Calculated properties

Calculations on orthorhombic CoRuB<sub>2</sub> (Cmcm) with r²SCAN yield a ρ of 8.73 g/cc, a ΔE vs. competing phases of 67 meV per atom, an energy of cohesion of 6.11 eV atom⁻¹ and a DOS at the Fermi level of 0.25 per eV per atom.

Calculations on cubic Mg<sub>2</sub>OsH<sub>6</sub> (Fm-3m) with r²SCAN yield a ρ of 5.55 g/cc, a ΔE vs. competing phases of -122 meV per atom and an energy of cohesion of 3.24 eV atom⁻¹.